PET-OMAD-S (machine-learned potential) run on NbV2Si6 (C222, No. 21) finished: isotropic shear modulus μ (Hill approximation) = 128.3 GPa, Hill-averaged Young's modulus = 308.0 GPa, Poisson's ratio (Voigt–Reuss–Hill average) = 0.200, vL (polycrystal) = 8.191 km s⁻¹, transverse sound velocity vt of the polycrystalline aggregate = 5.015 km s⁻¹, θD from elastic constants = 698.6 K
PET-OMat-S+D3(BJ) (machine-learned potential) run on Se (P3_121, No. 152) finished: B0 = 25 GPa; vs experiment: bulk modulus 9 GPa
HSE06@PBE run on Cd2PbBr6, nanosheet finished: EA = 3.30 eV
PBE+D3(BJ) run on SnPtS4 (C2/m, No. 12) finished: average interlayer spacing = 5.424 Å
PBE run on TiW7 (P2/m) finished: density of states within about 0.4 eV of the Fermi energy = 0.501 states/eV per atom
PBEsol run on Y3ScIn4Al4N12 (P3m1) finished: electron band mass = 0.49 mₑ
PET-OMat-S (machine-learned potential) run on ThCr2Si2-type SrCo2P2 finished: formation energy = -0.85 eV atom⁻¹
r²SCAN+rVV10 run on TiSi6C7 (R3m), Al substituting for Si (site 6 of 6), 5.56% Al (remark: doubtful) finished: net magnetic moment of the simulation cell (spin only) = 0.360 Bohr magnetons, largest single-site spin moment (m_max) = 0.037 Bohr magnetons